We ran ωB97X-D3(BJ) on the reaction of SiHF2CH3 with HF to form SiHF3 and CH4 in the gas phase and found that its r_Si–F (new bond in product 1) is 1.58 Å, its Si–F Mayer bond order in the first product (new bond) is 1.16, its Si Hirshfeld charge (first product) is 0.61 e, its length of the newly formed H–C bond in the second product is 1.10 Å and its second-product Mayer bond order for the newly created H–C bond is 1.00.
When the second intermediate in the aqueous cleavage of the Si-F bond of Si(SiH3)3-F (a cluster model of silicon after a halogen's etch) by water (4 further explicit waters, in pure water, associative path; at this point: adduct) is calculated with B3LYP-D4/C-PCM, the Si–F_LG distance (LG: leaving group) is 2.006 Å, the new-bond length d(Si–O) is 1.801 Å and the angle θ between the newly formed bond and the bond to the leaving group (LG) is 175 °.
We ran ωB97X-D3(BJ) on the ZrH2F2 + SiH4 → ZrH3F + SiH3F TS (ligand exchange, gas phase) (on the singlet surface) and found that its interatomic distance R(Si-F) of the incipient bond is 1.80 Å and its Mayer bond order of the forming Si-F bond is 0.65.
When the gas-phase ligand exchange SiH2F2 + AlH3 → SiH3F + AlH2F is calculated with ωB97X-D3(BJ), the Si–F interatomic distance for the bond that reacts in the first reactant is 1.59 Å, the first-reactant Mayer bond order for the Si–F bond that undergoes reaction is 1.12, the atomic charge of Si in the first reactant from Hirshfeld population analysis is 0.53 e, the separation between the Al and H atoms of the second reactant's reacting bond is 1.59 Å, the Mayer bond order (MBO) of the reactive Al–H bond in the second reactant is 0.95 and the q(Al) (Hirshfeld, second reactant) is 0.49 e.